DFT results

hexagonal La$_{2}$O$_{3}$ (P$\bar{3}$m1), $\mathrm{Hf_{La}}$-$\mathrm{Si_{La}}$ pair, charge +2, at a 4-fold site of O, C1 but nearly Cs symmetry, local vibrational mode: the 3rd highest of 4 found about its light atoms, mainly a stretch of O-Si | DFT-r2SCAN | normalized kinetic energy distribution (KED) weight in the mode for a neighboring O atom 1.68 Å away from the defect's Si 0.68 | fractional contribution of the defect's silicon atom to the kinetic energy of the mode 0.17 | kinetic energy distribution (KED) fraction for the more strongly contributing of 2 O atoms located 1.66 Å from the defect Si 0.06 | normalized kinetic energy distribution (KED) weight in the mode for a neighboring O atom 1.64 Å away from the defect's Si 0.05 | KE(O)/KE(mode) for O at 1.66 Å from defect Si (lower ratio of 2 such atoms) 0.02
cubic AlAs, $\mathrm{O_{As}}$, charge +1, C3v symmetry, local vibrational mode: the 5th highest of 5, 2-fold degenerate, in a phonon gap | DFT-r2SCAN (remark: the structure may be metastable in r2SCAN) | mode kinetic energy fraction on the 3rd-largest contributor of 3 nearby As atoms 0.02
diamond-cubic Ge (Fd-3m), C on Ge's site next to In on Ge's site, at the measured lattice, charge -1, C3v symmetry, local vibrational mode: the 2nd highest of 2, mainly a stretch of In-C | DFT-r2SCAN | fractional contribution of the defect's carbon atom to the kinetic energy of the mode 0.95 | normalized kinetic energy distribution (KED) weight in the mode for a neighboring In atom 2.28 Å away from the defect's C 0.02 | angle between ⟨111⟩ and the displacement of the defect C atom 0 degrees
beta-Ga$_{2}$O$_{3}$, $\mathrm{Ge_{Ga}}$-$\mathrm{N_{O}}$ pair, charge 0, at a 4-fold site of Ga and a 4-fold site of O, Cs symmetry, local vibrational mode: the only one, mainly a stretch of Ge-N | DFT-r2SCAN | fractional contribution of the defect's nitrogen atom to the kinetic energy of the mode 0.80 | kinetic energy fraction of the mode localized on an O atom near the defect 0.06 | fractional contribution to the mode kinetic energy from a Ge neighbour 1.79 Å away from the N of the defect 0.05
ZB GaAs, $\mathrm{B_{Ga}}$-$\mathrm{O_{As}}$ pair, charge -1, Cs symmetry, local vibrational mode: the 4th highest of 4 | DFT-r2SCAN | fractional contribution of the defect's boron atom to the kinetic energy of the mode 0.55 | fractional contribution of the defect's oxygen atom to the kinetic energy of the mode 0.29 | kinetic energy distribution (KED) fraction for the more strongly contributing of 2 As atoms located 2.13 Å from the defect B 0.04 | KE(As)/KE(mode) for As at 2.13 Å from defect B (lower ratio of 2 such atoms) 0.04 | fractional contribution to the mode kinetic energy from a Ga neighbour 1.98 Å away from the O of the defect 0.04 | angle between ⟨111⟩ and the displacement of the defect B atom 10 degrees
zinc-blende InP, $\mathrm{Mg_{In}}$-$\mathrm{P_{In}}$ pair, charge 0, C1 symmetry, local vibrational mode: the 11th highest of 12 found about its light atoms, in a phonon gap | DFT-r2SCAN (remark: further local modes may be missing) | fractional contribution to the mode kinetic energy from one P neighbor 2.31 Å from the defect's P 0.03 | fraction of the mode's kinetic energy on a nearby In atom (2nd largest contribution among 3 such atoms) 0.03 | mode kinetic energy fraction on the 3rd-largest contributor of 3 nearby In atoms 0.03 | fractional contribution to the mode kinetic energy from one P neighbor 2.25 Å from the defect's P 0.03 | angle between ⟨111⟩ and the displacement of the defect P atom 15 degrees
CuAu-type In$_{0.5}$Ga$_{0.5}$As, $\mathrm{C_{As}}$-$\mathrm{C_{As}}$ pair, In and Ga in alternate (001) planes (the real alloy is mostly random), charge +2, C1 symmetry, local vibrational mode: the 3rd highest of 4 found about its light atoms | DFT-r2SCAN | kinetic energy distribution (KED) fraction for one of the two C atoms in the defect 0.41 | fraction of the mode's kinetic energy on the other of the two defect C atoms 0.30 | fractional contribution to the mode kinetic energy from a Ga neighbour 2.08 Å away from the C of the defect 0.13 | fractional contribution to the mode kinetic energy from a Ga neighbour 2.01 Å away from the C of the defect 0.09 | inclination to the c axis of the motion of one atom of the defect's carbon pair 10 degrees
m-ZrO$_{2}$, $\mathrm{C_{O}}$-$\mathrm{Y_{Zr}}$ pair, charge +3, at a 3-fold site of O, C1 symmetry, local vibrational mode: the highest of 3, mainly a stretch of O-C | DFT-r2SCAN | fractional contribution of the defect's carbon atom to the kinetic energy of the mode 0.61 | normalized kinetic energy distribution (KED) weight in the mode for a neighboring O atom 1.30 Å away from the defect's C 0.33 | normalized kinetic energy distribution (KED) weight in the mode for a neighboring O atom 1.32 Å away from the defect's C 0.06
4H-SiC, $\mathrm{B_{C}}$-$\mathrm{F_{i}}$ pair, 4H polytype, charge +2, Cs symmetry, local vibrational mode: the 2nd highest of 2, an asymmetric Si-B-Si stretch | DFT-r2SCAN | fractional contribution of the defect's boron atom to the kinetic energy of the mode 0.75 | fraction of the mode's kinetic energy on a Si atom 1.90 Å from the defect's B atom (larger fraction of 2 such atoms) 0.11 | fraction of the mode's kinetic energy on a Si atom 1.90 Å from the defect's B atom (smaller fraction of 2 such atoms) 0.10 | polar angle θ of the displacement relative to c (defect B) 89 degrees
hexagonal GaN, $\mathrm{Mn_{Ga}}$-$\mathrm{Si_{Ga}}$ pair, charge +1, Cs symmetry, local vibrational mode: the highest of 8, mainly a stretch of N-Si | DFT-r2SCAN | normalized kinetic energy distribution (KED) weight in the mode for a neighboring N atom 1.75 Å away from the defect's Si 0.69 | fractional contribution of the defect's silicon atom to the kinetic energy of the mode 0.21 | polar angle θ of the displacement relative to c (defect Si) 1 degrees
alpha-quartz GeO$_{2}$ (P3$_{1}$21), $\mathrm{F_{O}}$-$\mathrm{Si_{Ge}}$ pair, charge +1, C1 symmetry, local vibrational mode: the 2nd highest of 9 | DFT-r2SCAN (remark: may lie within the host's longitudinal optical band) | kinetic energy distribution (KED) fraction for the more strongly contributing of 2 O atoms located 1.62 Å from the defect Si 0.36 | KE(O)/KE(mode) for O at 1.62 Å from defect Si (lower ratio of 2 such atoms) 0.26 | fractional contribution of the defect's silicon atom to the kinetic energy of the mode 0.23 | polar angle θ of the displacement relative to c (defect Si) 80 degrees
HfSiO$_{4}$ (I4$_{1}$/amd), $\mathrm{Si_{Hf}}$-$\mathrm{V_{Hf}}$ pair, charge -4, C2 symmetry, local vibrational mode: the highest of 3 found about its light atoms, in a phonon gap | DFT-r2SCAN | fractional contribution of the defect's silicon atom to the kinetic energy of the mode 0.25 | squared amplitude of the normalized mass-weighted eigenvector on a nearby Si atom (larger value of 2 such atoms) 0.15 | fraction of the mode's kinetic energy on a nearby Si atom (smaller contribution of 2 such atoms) 0.15 | kinetic energy distribution (KED) fraction for the more strongly contributing of 2 O atoms located 1.59 Å from the defect Si 0.11 | KE(O)/KE(mode) for O at 1.59 Å from defect Si (lower ratio of 2 such atoms) 0.11 | kinetic energy distribution (KED) fraction for the more strongly contributing of 2 O atoms located 1.67 Å from the defect Si 0.03
zinc-blende GaP, $\mathrm{Si_{Ga}}$-$\mathrm{Si_{Ga}}$ pair, charge 0, Cs symmetry, local vibrational mode: the 4th highest of 6, shared by the defect's Si and Si | DFT-r2SCAN (remark: the structure may be metastable in r2SCAN) | fractional contribution to the mode's kinetic energy from the defect silicon atom whose nearest phosphorus neighbour is further away 0.43 | E$_{kin}$(atom)/E$_{kin}$(mode) for the defect Si closer to its nearest P 0.19 | fractional contribution to the mode kinetic energy from a P neighbour 2.26 Å away from the Si of the defect 0.12 | fraction of the mode's kinetic energy on a P atom 2.28 Å from the defect's Si atom (larger fraction of 2 such atoms) 0.08 | fraction of the mode's kinetic energy on a P atom 2.28 Å from the defect's Si atom (smaller fraction of 2 such atoms) 0.08 | fraction of the mode's kinetic energy on a P atom 2.27 Å from the defect's Si atom (larger fraction of 2 such atoms) 0.04
zinc-blende ZnS (F-43m), vacancy of S next to interstitial H, charge +1, C2v symmetry, local vibrational mode: the 3rd highest of 3, a bend or wag of H across its bonds to Zn and Zn | DFT-r2SCAN | fractional contribution of the defect's hydrogen atom to the kinetic energy of the mode 0.98 | angle between ⟨110⟩ and the displacement of the defect H atom 0 degrees
HfO$_{2}$ (Pca2$_{1}$), $\mathrm{F_{O}}$-$\mathrm{Si_{Hf}}$ pair, charge +1, at a 3-fold site of O, C1 symmetry, local vibrational mode: the 3rd highest of 3, mostly of atoms other than the defect's Si and F | DFT-r2SCAN | normalized kinetic energy distribution (KED) weight in the mode for a neighboring O atom 1.64 Å away from the defect's Si 0.39 | normalized kinetic energy distribution (KED) weight in the mode for a neighboring O atom 1.62 Å away from the defect's Si 0.29 | normalized kinetic energy distribution (KED) weight in the mode for a neighboring O atom 1.63 Å away from the defect's Si 0.18 | normalized kinetic energy distribution (KED) weight in the mode for a neighboring O atom 1.71 Å away from the defect's Si 0.07 | fractional contribution of the defect's silicon atom to the kinetic energy of the mode 0.02
wurtzite ZnO (P63mc), N on O's site next to Si on Zn's site, charge +1, Cs symmetry, local vibrational mode: the 9th highest of 10, mostly of atoms other than the defect's Si and N, in a phonon gap | DFT-r2SCAN | proportion of the vibrational mode's kinetic energy carried by an O neighbour 1.69 Å away from the Si of the defect (greatest share of 3 such neighbours) 0.34 | mode kinetic energy fraction on O at 1.69 Å from the defect Si atom (2nd highest value among 3 such neighbors) 0.27 | fraction of the mode's kinetic energy on an O atom 1.69 Å from the defect's Si (3rd largest fraction among 3 such atoms) 0.26